First-principles data

Ti2MoPd (P4/mmm, #123), (110) facet by r2SCAN+rVV10 → vacuum work function 4.41 eV
Ta2MoIr (P42/mmc, #131), (102) facet by r2SCAN → vacuum work function 4.32 eV
Nb2MoB2 (P4/mbm, #127), (211) facet by r2SCAN → vacuum work function 4.07 eV
La3Cu4Ge4 (Immm, #71), (107) facet by r2SCAN → vacuum work function 3.62 eV